DFT results

Crystal  Case  Theory  Remark  Result
free-standing Hf0.5Zr0.5O2 slab (parent phase: polar orthorhombic Pca21, orientation: (010), cation layers: 6)  polar axis c, Hf and Zr in alternate planes, 2×1 cell, bare, doped with 2 Y for Hf and 1 O vacancy per 53 Å² cell, dopants in the middle layers  one-shot HSE06 on r2SCAN+rVV10 orbitals and geometries  not checked against measurements; includes a rearrangement of a face  dopant solution energy (bixbyite Y2O3 consumed, monoclinic HfO2 formed) -0.142 eV per Y
freestanding (001)-oriented monoclinic ZrO2 (P21/c) thin film with a thickness of 6 cation layers  2×1 cell, bare, doped with 1 Y for Zr and 1 interstitial H per 54 Å² cell, dopants in the second cation layer  LDA on r2SCAN+rVV10 geometries  not checked against measurements  solution energy for uptake of bixbyite Y2O3 and H2O and release of monoclinic ZrO2 -1.002 eV per Y; ΔE_vac(doped) − ΔE_vac(undoped) with ΔE_vac taken as dopant-side face minus far face -0.27 eV
a free-standing (001) film of 6 cation layers cut from antipolar orthorhombic (Pbca) HfO2  indexed on a 10.0 × 5.2 × 5.0 Å cell, bare, doped with 2 Y for Hf and 1 O vacancy per 52 Å² cell, dopants in the outermost cation layer  r2SCAN+rVV10  not checked against measurements  dopant solution energy (bixbyite Y2O3 consumed, monoclinic HfO2 formed) -0.307 eV per Y; ΔE_vac(doped) − ΔE_vac(undoped) with ΔE_vac taken as dopant-side face minus far face -1.34 eV
substrate-free TiO2 film (tetragonal rutile, P42/mnm) with (110) orientation and 6 layers of cations  2×1 cell, bare, doped with 1 Y for Ti and 1 interstitial H per 38 Å² cell, dopants in the outermost cation layer  PBEsol on r2SCAN+rVV10 geometries  not checked against measurements  solution energy (taking up bixbyite Y2O3 and H2O and giving off rutile TiO2) 0.141 eV per Y; ΔE_vac(doped) − ΔE_vac(undoped) with ΔE_vac taken as dopant-side face minus far face -1.20 eV